r²SCAN+rVV10 run on LaPd2Al3 (P6/mmm, #191) finished: magnetic moment = 0.00 μB/atom
r²SCAN run on HfRh2Pt (P4/mmm) finished: magnetic moment = 0.00 μB/atom
r²SCAN+rVV10 run on Hg2SeS (P-4m2, #115) finished: magnetic moment = 0.00 μB/atom
r²SCAN+rVV10 run on Ca2NiN2 (I4/mmm, #139) finished: magnetic moment = 0.00 μB/atom
r²SCAN+U run on Ca2MgMoO6 (P21/c, #14) finished: magnetic moment = 0.00 μB/atom
r²SCAN run on Lu2CuS4 (Fd-3m, #227) finished: magnetic moment = 0.00 μB/atom
r²SCAN+D3 run on yttrium amide (R-3, #148) finished: magnetic moment = 0.00 μB/atom
r²SCAN run on La3Ir4Ge4 (I-43m, #217) finished: magnetic moment = 0.09 μB/atom
r²SCAN run on Li2MgAu (F-43m) finished: magnetic moment = 0.00 μB/atom
r²SCAN run on Nb2WO7 (I-4m2, #119) (remark: the magnetic order is undecided) finished: magnetic moment = 0.13 μB/atom
r²SCAN run on Li3Si (P63/mmc, #194) finished: magnetic moment = 0.00 μB/atom
r²SCAN run on LaPt2Si (Cmcm, #63) finished: magnetic moment = 0.00 μB/atom